Computed values

rhombohedral NaIrO₃ [R-3] by r2SCAN => magnetic energy difference ΔE = E_other − E_FM (lowest-energy other order) -15.6 meV per magnetic atom
Sr3Ru3O13 [P-1] by r2SCAN (remark: the magnetic order is undecided) => magnetic energy difference ΔE = E_other − E_FM (lowest-energy other order) -9 meV per magnetic atom
Cr7IrTa8O32 [P1] by r2SCAN+U (remark: the magnetic order is undecided) => magnetic energy difference ΔE = E_other − E_FM (lowest-energy other order) -5 meV per magnetic atom
rhombohedral Fe₂Co₄NiAl₃ [R-3m] by r2SCAN => magnetic energy difference ΔE = E_other − E_FM (lowest-energy other order) 26 meV per magnetic atom